formula; case; method; remark; Fermi-level-independent charge state within the band gap of Si [e]
B on Si's site near the interface of SiO2 on Si(001) (model 3); 1.5 Å from interface 2 in a-SiO₂, coordinated by 4 O; TASK; "one site in one model; shallow levels aren't counted"; -1
regular Si atom (as a self-trapping site) near the interface of HfO2/SiO2 on Si(001) (model 2); d = 1.6 Å into a-SiO₂ from the second SiO₂–HfO₂ interface (#3), 4 O nearest neighbours; HISS; "one site in one model; shallow levels aren't counted"; 0.00